At the HSE06 level, the complex formed by a manganese-on-gallium substitution and a fluorine-on-nitrogen substitution in gallium mononitride (charge +2, spin 2, about Cs symmetry, nucleus: Ga with 4 N at 1.93 to 1.95 Å, 3.25 Å from the atom with the most spin, mean of 2 alike) shows a quadrupole coupling eQVzz/h of ⁶⁹Ga of -6.86 MHz, a field-gradient asymmetry η of 0.49, a net spin on the atom (in its Voronoi cell) of 0.013 electrons, a net s spin on the atom (in its PAW sphere) of 0.004 electrons, a net p spin on the atom (in its PAW sphere) of 0.006 electrons and a net d spin on the atom (in its PAW sphere) of 0.003 electrons.